DFT results

1. the reaction RuCl3* → RuCl2* + Cl* on Ru(0001): optB88-vdW//rev-vdW-DF2 (remark: the same calculation in rev-vdW-DF2 missed its lab check; no saddle, as the path falls straight to the products; the top lies below the separated reactants or products) barrier along the proposed path, relative to the adsorbed reactant -0.07 eV
2. reaction Mo(CH2CHCH2)Cp(CO)2* → Mo(CH2CHCH)Cp(CO)2* + H* on Mo(110) precovered with 1.7 (Cp) per nm², slab area 1.75 × 10⁻¹⁴ cm² per cell: rev-vdW-DF2 (remark: this method missed its lab check on clean surfaces' barriers; an adsorbed state may be short-lived; no saddle, as the path falls straight to the products) barrier along the proposed path, relative to the adsorbed reactant 0.17 eV